First-principles data

[GGA-PBEsol] CsTlTiCl₅Br (Imm2) (remark: doubtful): hole effective mass (harmonic mean over directions) = 1.202 mₑ